monoclinic ZrRb₂Cl₂Br₄ in C2/m, +1% [010] uniaxial strain by DFT-r2SCAN -> strain energy per atom 0.244 meV/atom, σ_uniaxial (tensile > 0) 0.236 GPa
NaLiZnSe2 in P3m1 by MACE-MPA-0 (machine-learned potential) -> K0 32 GPa
Gd3ZrO in P-4m2, -4.5% uniaxial strain along [001], other dimensions held by DFT-HSE06 -> computed Eg 0.00 eV
monoclinic MgMnSr₂O₂Se₂ in Cm by DFT-HSE06 -> heat of formation -2.14 eV per atom
TaNiSi in F-43m by DFT (LDA) -> density of states N(E) averaged over approximately EF ± 0.2 eV 0.730 states/eV per atom, ⟨vF⟩ 3.880 10⁵ m/s
zinc-blende MgSe, [001], [110] shear strain component = +3.6% by DFT-PBEsol -> strain energy per atom 2.353 meV/atom, shear stress τ 0.802 GPa
trigonal Al₃Pt in P3̄m1 by DFT-PBEsol -> density of states N(E) averaged over approximately EF ± 0.2 eV 0.352 states/eV per atom, ⟨vF⟩ 7.079 10⁵ m/s, direction-averaged Drude plasma frequency 6.858 eV, intraband plasma frequency ωp (E ∥ ab) 7.100 eV, direction-averaged ρλ 9.764 10⁻¹⁶ Ω m², basal-plane ρλ 9.581 10⁻¹⁶ Ω m²
Rb4H2O2BrCl in Pm by PBEsol+D3(BJ) -> computed Eg^dir 3.631 eV